Within GGA-PBEsol, a neutral Mo vacancy (V_Mo) (next to 2 Mo, 1 S and 5 Te) in a sheet of ordered MoS0.25Se0.25Te1.5 (24-atom simulation cell) is found to have a separation of the outermost nuclei along the surface normal of 10.31 Å, an avg. 1NN radial relaxation around the defect (+ outward, − inward) of 0.063 Å and a maximum host-atom displacement of 0.823 Å.
A substitutional Ga impurity at the Nb site (Ga_Nb) in a sheet of NbMoSe4 (25% Ga doping) was studied in GGA-PBEsol, where its separation of the outermost nuclei along the surface normal equals 3.418 Å, its mean dopant-site bond length (CN = 6) equals 2.607 Å and its relative variation of the area per atom equals -0.386 %.
A substitutional B impurity (B_C) in a sheet of C (3.12% B doping) was studied in GGA-PBE, where its separation of the outermost nuclei along the surface normal equals 0.000 Å, its mean dopant-site bond length (CN = 3) equals 1.495 Å and its relative variation of the area per atom equals 1.054 %.
F substituting for O in a sheet of CaH2O2 (12.5% F) was studied in GGA-PBE, where its separation of the outermost nuclei along the surface normal equals 6.017 Å, its average distance from the dopant site to its nearest neighbor equals 2.324 Å and its relative variation of the area per atom equals -0.434 %.
Within GGA-PBE, a substitutional As impurity at the S site (As_S) in a sheet of TlGaSSe (25% As doping) is found to have a separation of the outermost nuclei along the surface normal of 5.595 Å, a mean dopant-site bond length (CN = 3) of 2.467 Å and a relative variation of the area per atom of -2.299 %.
A sheet of Mg4H2O5 [P-3m1] (2 layers) was studied in PBE+D3(BJ), where its separation of the outermost nuclei along the surface normal equals 23.25 Å and its average layer-to-layer distance equals 11.92 Å.
Within GGA-PBEsol, a neutral Ga vacancy (V_Ga) (site 3 of 3) in a sheet of GaTe (36-atom simulation cell) is found to have a separation of the outermost nuclei along the surface normal of 5.299 Å, an avg. 1NN radial relaxation around the defect (+ outward, − inward) of -0.247 Å and a maximum host-atom displacement of 0.834 Å.
A (111)-cut slab of TiH2 (t ≈ 8 Å, outermost H atoms replaced with Cl) was studied in GGA-PBE, where its separation of the outermost nuclei along the surface normal equals 8.561 Å and its nearest-neighbour distance from a substitution site to the rest of the slab equals 2.433 Å.
Within r²SCAN, a substitutional N impurity at the O site (N_O) in a sheet of Tl2O (6.25% N doping) is found to have a separation of the outermost nuclei along the surface normal of 3.058 Å, a mean dopant-site bond length (CN = 6) of 2.544 Å and a relative variation of the area per atom of 0.486 %.
Within r²SCAN, I substituting for Se (site 2 of 3) in a sheet of W2Mo2S5Se3 (11.1% I) is found to have a separation of the outermost nuclei along the surface normal of 3.805 Å, a mean dopant-site bond length (CN = 3) of 2.899 Å and a relative variation of the area per atom of 0.612 %.